[TPSS] cubic MoP₂ (space group Pa3̄, cubic) (remark: doubtful: it includes the strain energy of another functional's geometry): ΔE relative to C2/m = 692.0 meV per atom
[DFT-r2SCAN] Cd2HfZrN4 (space group Imma), Imma order with 46% unlike pairs: calculated E_g = 1.7 eV
[SevenNet-l3i5 (machine-learned potential)] monoclinic Fe₉CoPt₂ (space group C2/m, monoclinic): minimum optical phonon frequency ω_min at the Γ point (imaginary modes negative) = 23.59 cm⁻¹
[DFT-PBEsol] rhombohedral HgMg₂S₂Se (space group R3m, rhombohedral): electron effective mass = 0.11 m_0
[DFT-PBEsol] tetragonal K₃Au₂Br₅ (space group I4/mmm, tetragonal): formation energy from the elements = -1.0 eV per atom
[MACE-MPA-0 (machine-learned potential)] rhombohedral AcOH (space group R3̄m, rhombohedral): bulk modulus B_0 = 58 GPa
[DFT-r2SCAN] orthorhombic TiWMoCo (space group Imm2, orthorhombic), under uniaxial strain of +1% in the [010] direction, other dimensions fixed: electronic density of states near the Fermi level (within about 0.2 eV) = 0.720 states/eV per atom, average band velocity magnitude at E_F = 4.142 10⁵ m/s, degree of spin polarisation around E_F = 22.42 %, maximum spin magnetic moment on a single atom = 1.532 μ_B
[HSE06+D3(BJ)] C8H8Br4 (space group P21/c), at 1 GPa (remark: doubtful): electron effective mass = 1.97 m_0
[DFT-PBEsol] hexagonal Sc₆ZnS₂ (space group P6̄2m, hexagonal), P6̄2m ordering, 67% unlike pairs: formation energy from the elements = -0.9 eV per atom
[SevenNet-0 (machine-learned potential)] tetragonal Cs₂InH₄F (space group P4/mmm, tetragonal): VRH shear modulus G = 10.12 GPa, VRH-averaged elastic modulus E = 25.08 GPa, C11 = 25.87 GPa, C12 = 6.21 GPa, C13 = 8.74 GPa, C33 = 54.32 GPa
[SevenNet-0 (machine-learned potential)] trigonal CTi₂ (space group P3̄m1, trigonal): mean atomic volume = 13 A^3/atom
[DFT-PBEsol] orthorhombic ScGa (space group Pnma, orthorhombic), in the unit cell of ScSi: Θ_D (elastic) = 395.7 K
[mBEEF] tetragonal Fe₃Ni₅ (space group P4/mmm, tetragonal), under 6 GPa pressure: total magnetic moment per atom = 1.5 μB per atom
[DFT-r2SCAN] orthorhombic CaSn₂Se₃ (space group Immm, orthorhombic): mean atomic volume = 27 A^3/atom
[DFT-PBEsol] monoclinic Sr₃V₂O₈ (space group C2, monoclinic): formation energy from the elements = -2.9 eV per atom
[MS2] rhombohedral CaCu₄P₂ (space group R3̄m, rhombohedral) (remark: doubtful: it includes the strain energy of another functional's geometry): formation energy from the elements = -0.4 eV per atom